Simulation summary

| Compound | System | Functional | Remark | In 1s binding energy shift in the initial-state approximation, relative to the In mean in the pristine film [eV] | In 1s BE shift (initial state only, same atom, defective minus pristine) [eV] |
|---|---|---|---|---|---|
| amorphous InGaZnO₄ | In atom (neighbours O at 2.10, 2.20, 2.23, 2.24 and 2.41 Å; H at 1.80 Å; nearest metal Zn at 3.09 Å; 1.8 Å from the defect) at an O vacancy holding one H (charge -1; as H on metal; the missing O was bonded to 3 In and 1 Ga; nearest metals Ga at 1.5 Å, Zn at 1.9 Å, Ga at 2.2 Å, Zn at 3.2 Å and Ga at 3.3 Å) | r²SCAN | not checked against measurements; a learned potential made the glass; metals trap two of the electrons, and in HSE06 such forms are almost never as stable as charge +1; without the cell's charged background, about 0.2 eV higher per unit of positive charge; with the core hole its sign may differ | -0.07 | 0.16 |